{"formula": "MoCoPt₂", "sg": "#25", "case": "spin-parallel state", "xc": "HISS", "density of states within about 0.4 eV of the Fermi level [states/eV per atom]": 0.351, "spin polarisation near the Fermi level [%]": 23.98, "largest spin moment on one atom [μB]": 2.426}
{"formula": "Mo₃RuIrPt", "sg": "#38", "case": "at p = 16 GPa", "xc": "DFT (r2SCAN)", "density of states within about 0.4 eV of the Fermi level [states/eV per atom]": 0.713}
{"formula": "SrPtPb", "sg": "P213", "xc": "vdW-DF-cx", "density of states within about 0.4 eV of the Fermi level [states/eV per atom]": 0.498}
{"formula": "Sn9Si7", "sg": "P3m1", "case": "at 4 GPa", "xc": "DFT (PBEsol)", "density of states within about 0.4 eV of the Fermi level [states/eV per atom]": 0.176}
{"formula": "Hf4SnSe6Te4", "sg": "P3m1", "xc": "OFR2", "density of states within about 0.4 eV of the Fermi level [states/eV per atom]": 0.185}
{"formula": "Ag₂ZnAlTe₄", "sg": "#39", "xc": "DFT (r2SCAN)", "density of states within about 0.4 eV of the Fermi level [states/eV per atom]": 0.426, "energy relative to the I-4 order [meV/atom]": 10.46}
{"formula": "Hf₅Sb₄", "sg": "#193", "xc": "hybrid DFT (HSE06)", "density of states within about 0.4 eV of the Fermi level [states/eV per atom]": 0.467, "shear modulus (Hill average) [GPa]": 51.02, "Young's modulus (Hill average) [GPa]": 134.0, "elastic constant C11 [GPa]": 185.6, "elastic constant C12 [GPa]": 105.4, "elastic constant C13 [GPa]": 67.87}
{"formula": "Pd₂Ni", "sg": "#139", "case": "NM calculation", "xc": "rVV10", "density of states within about 0.4 eV of the Fermi level [states/eV per atom]": 2.173, "energy relative to the ferromagnetic start [meV per Ni atom]": 114.3}
{"formula": "Sr₈Ir₄CoCu₃", "sg": "#160", "xc": "rVV10", "density of states within about 0.4 eV of the Fermi level [states/eV per atom]": 0.688, "spin polarisation near the Fermi level [%]": -19.54, "largest spin moment on one atom [μB]": 1.159}
{"formula": "ZrTi₃Co₂Ni₂Ge₄", "sg": "#6", "case": "at p = 1.5 GPa", "xc": "DFT (r2SCAN)", "density of states within about 0.4 eV of the Fermi level [states/eV per atom]": 0.684}
{"formula": "Ta₂MnPt₉", "sg": "#123", "xc": "r2SCAN+SOC", "density of states within about 0.4 eV of the Fermi level [states/eV per atom]": 0.329, "largest spin moment on one atom [μB]": 4.257, "largest orbital moment on one atom, in size [μB]": 0.017}
{"formula": "Ge₅Te₇", "sg": "#12", "case": "with the lattice vectors of Ge₅Se₇", "xc": "vdW-DF-cx", "remark": "doubtful", "density of states within about 0.4 eV of the Fermi level [states/eV per atom]": 0.459}
{"formula": "BaMg₂LaFe", "sg": "#74", "case": "C2/m site ordering", "xc": "SCAN+rVV10", "density of states within about 0.4 eV of the Fermi level [states/eV per atom]": 0.717}
{"formula": "ReMo₃SSe₇", "sg": "#156", "xc": "rVV10", "density of states within about 0.4 eV of the Fermi level [states/eV per atom]": 0.349, "spin polarisation near the Fermi level [%]": 12.64, "largest spin moment on one atom [μB]": 0.353}
{"formula": "HfVSe₃Te", "sg": "#6", "xc": "r2SCAN+rVV10", "density of states within about 0.4 eV of the Fermi level [states/eV per atom]": 0.408, "spin polarisation near the Fermi level [%]": 63.21, "largest spin moment on one atom [μB]": 1.655}
{"formula": "Sr₂Cu₂O₅", "sg": "#55", "case": "-2.4% uniaxial deformation along [100]", "xc": "r2SCAN+SOC", "density of states within about 0.4 eV of the Fermi level [states/eV per atom]": 0.480}